Calculated properties

| Formula | Functional | Remark | Result |
|---|---|---|---|
| dissociation of adsorbed CH2C(C)C(C)CH2 into 2 adsorbed CH2CC on the Al/Ru-terminated RuAl(110) surface | harmonic transition-state theory on r2SCAN+rVV10//rev-vdW-DF2 | the same calculation in rev-vdW-DF2 missed its lab check on barriers; the slab's lower magnetic state isn't used | log10(k1/s⁻¹), forward step, T = 200 °C 3.4; log10(k1/s⁻¹), forward step, T = 300 °C 5.3; log10(k1/s⁻¹), forward step, T = 400 °C 6.6; 300 °C reverse rate constant per site at unit coverages, log10(k/s⁻¹) 8.0 |
| P diffusion along the (10-11)[1-210] symmetric tilt grain boundary in hcp Ru | RPBE | the same calculation in r2SCAN missed its lab check | relative energy of substitutional P, referenced to the most stable P state there 0.00 eV; substitutional phosphorus–ruthenium vacancy pair energy relative to the most stable phosphorus state there 1.56 eV; relative stability of the P interstitial/interstitialcy (energy above the lowest-energy P state there) 1.77 eV |